Crystal	Symmetry	System	Functional	Work function [eV]
BiLa2Pd2(110)	P4/mbm	top layer Pd, then La2Pd2	r2SCAN+rVV10	3.85
GaMg2Ni3(10-11)	R-3m	top layer a half-occupied layer of Ni, then Mg	r²SCAN	3.45
MnAl6	Cmcm	(001) surface, ending in half a plane of Al over 2 Al	r²SCAN	4.32
ScCo6Ge4	P-6m2	(10-11) surface, ending in Sc over Co and Ge	r²SCAN	3.83
Bi4Sc5Te(110)	I4/m	top layer ScTe, then ScBi	r2SCAN+rVV10	3.27
Cu3In4N5Sr8(001)	Immm	top layer a half-occupied layer of Sr, then CuN2	r²SCAN	2.20
La5O17Ti5(110)	Pnnm	top layer a half-occupied layer of O, then a half-occupied layer of O, Ti2O3 (out of Ti2O4), O, 2 La and Ti2O4	r²SCAN	3.24
Dy3Cu4Sn4	Immm	(001) surface, ending in Dy over 2 Cu	r²SCAN	2.96
Dy2InPd2(110)	P4/mbm	top layer Pd, then Dy2Pd2	r²SCAN	4.01
AlAu2Zr(111)	Fm-3m	top layer Al, then Au	r²SCAN	4.74
In4Mg4Sr3(001)	Immm	top layer Sr, then SrIn2	r²SCAN	2.21
InNi4Y(111)	F-43m	top layer 3 Ni, then Y	r²SCAN	4.82
AsCu3S3Se(001)	Cm	top layer SeS, then 2 Cu	r²SCAN	5.65
B2Mg2NiRh5(110)	P4/mbm	top layer a half-occupied layer of Ni, then MgRh2	r²SCAN	4.39
Pr11Ni4In9	Cmmm	(010) surface, ending in 2 In over 2 Pr	r²SCAN	3.92
Nb6Ni16Si7	Fm-3m	(111) surface, ending in 3 Nb over 3 Ni	r²SCAN	4.46